Simulation summary

crystal; space group; system; functional; remark; result
Sc₄Cu₂GaAl; R-3m; point defect Zn_Al, 1 out of 4; r²SCAN+SOC; -; mean density of states in a window of roughly ±0.4 eV centred on EF 0.654 states/eV per atom
ZrPd14Au; P4/mmm; neutral Au-on-Pd antisite (site 5 of 5), 32-atom cell; HISS; -; mean density of states in a window of roughly ±0.4 eV centred on EF 0.661 states/eV per atom
TiMo₃STe₇; Pm; -; rVV10; -; mean density of states in a window of roughly ±0.4 eV centred on EF 0.535 states/eV per atom
W; Pm-3n; La substituting for W (12-fold site), 12.5% La; hybrid DFT (HSE06); -; mean density of states in a window of roughly ±0.4 eV centred on EF 0.698 states/eV per atom
BaMnGa₂Ge; P2/m; -; r²SCAN+rVV10; -; mean density of states in a window of roughly ±0.4 eV centred on EF 0.362 states/eV per atom
YMnGe; Pnma; point defect Mo_Mn, 1 out of 8; DFT (PBEsol); -; "mean density of states in a window of roughly ±0.4 eV centred on EF 0.801 states/eV per atom; spin polarization around the Fermi energy -7.03 %; cell spin magnetic moment 2.368 Bohr magnetons; maximum local spin moment 3.089 Bohr magnetons"
Au₈Cu₄Bi; C2/m; point defect Ni_Au (14-fold site), 1 out of 16; DFT (LDA); -; mean density of states in a window of roughly ±0.4 eV centred on EF 0.389 states/eV per atom
Sr₅Pd₂Ag; Fmmm; point defect Va_Sr⁰ (3-fold site), 32 atoms per supercell; DFT (r2SCAN); -; mean density of states in a window of roughly ±0.4 eV centred on EF 0.590 states/eV per atom
SrRu₂IrGa₄; R-3m; -; optB88-vdW; -; mean density of states in a window of roughly ±0.4 eV centred on EF 0.538 states/eV per atom
LaRhIn; P31m; point defect Va_In⁰, 27 atoms per supercell; DFT (PBEsol); -; mean density of states in a window of roughly ±0.4 eV centred on EF 0.728 states/eV per atom
AuGeAs2; I-42d; neutral Au vacancy, 32-atom cell; HISS; -; mean density of states in a window of roughly ±0.4 eV centred on EF 0.380 states/eV per atom
Ti₂Pt₉Zn; P4/mmm; point defect Co_Pt (site 4 of 4), 1 out of 18; DFT (r2SCAN); -; "mean density of states in a window of roughly ±0.4 eV centred on EF 0.432 states/eV per atom; spin polarization around the Fermi energy -10.59 %; cell spin magnetic moment 2.597 Bohr magnetons; maximum local spin moment 2.094 Bohr magnetons"
In₃PAs₂; P-3m1; point defect Asᵢ⁰, 24 atoms per supercell; DFT (r2SCAN); doubtful: a label or description may not fit the structure that was computed; mean density of states in a window of roughly ±0.4 eV centred on EF 0.328 states/eV per atom
BaRh₂GaAs; I4mm; point defect P_As, 1 out of 5; optPBE-vdW; -; mean density of states in a window of roughly ±0.4 eV centred on EF 0.343 states/eV per atom
Hf₃Ti₂Sb₃; P6₃/mcm; point defect Hf_Ti⁰, 32 atoms per supercell; HISS; -; mean density of states in a window of roughly ±0.4 eV centred on EF 0.568 states/eV per atom
MgAgSe2O6; C2/m; I substituting for Se, 1 in 6; AM05; -; mean density of states in a window of roughly ±0.4 eV centred on EF 0.220 states/eV per atom